DFT results

crystal, symmetry, system, theory, remark, result
cubic BAs, F-43m, "As-site N (N_As), 1 × 10²⁰ neutral defects per cubic centimeter", r2SCAN + T-matrix and Boltzmann transport, this method missed its lab check, lattice thermal conductivity κL at 300 K for a boundary mean free path of 20 nm 19.3 W m-1 K-1; lattice thermal conductivity κL at 300 K for a boundary mean free path of 100 nm 55.8 W m-1 K-1; lattice thermal conductivity κL at 300 K for a boundary mean free path of 1000 nm 130 W m-1 K-1
beta-Si3N4, P63/m, "Zn on Si's site, charge -2, no free-carrier scattering, 1e20 defects/cm³, averaged over directions", PBEsol (partly with r2SCAN force constants) + T-matrix and Boltzmann transport, the same calculation in r2SCAN missed its lab check on dopants that give free carriers; the defect's scattering is probably a little low; may not be converged in the phonon mesh; this method makes the pure crystal's conductivity far too high, lattice thermal conductivity κL at 300 K for a boundary mean free path of 20 nm 15.4 W m-1 K-1; lattice thermal conductivity κL at 300 K for a boundary mean free path of 100 nm 26.6 W m-1 K-1; lattice thermal conductivity κL at 300 K for a boundary mean free path of 1000 nm 42.3 W m-1 K-1
4H-SiC, -, "C-site Ru (Ru_C), polytype 4H, C_k site, neutral charge state, directional average", HSE06 (partly with r2SCAN force constants) + T-matrix and Boltzmann transport, "the same calculation in r2SCAN missed its lab check; from a small supercell, whose images affect the defect strongly; rough, as it relaxed to another structure than r2SCAN's; that move may be an artifact of one k-point", lattice thermal conductivity (LTC) with 1 × 10^17 defects/cm^3 at T = 300 K 466 W m-1 K-1; κ_lat(300 K) at a defect concentration of 1×10¹⁸ cm⁻³ 427 W m-1 K-1; lattice heat conductivity for 1 × 10¹⁹ defects per cubic centimeter at 300 K 306 W m-1 K-1; lattice heat conductivity for 1 × 10²⁰ defects per cubic centimetre at 300 K 141 W m-1 K-1
bixbyite In2O3, Ia-3, "O-site Cl (Cl_O), +1 charge state, 1 × 10²⁰ defects per cm³, excluding phonon scattering by free carriers", PBEsol (partly with r2SCAN force constants) + T-matrix and Boltzmann transport, the same calculation in r2SCAN missed its lab check on dopants that give free carriers; the defect's scattering is probably a little low, "κL (300 K, defect IFC perturbation only) 11.6 W m-1 K-1"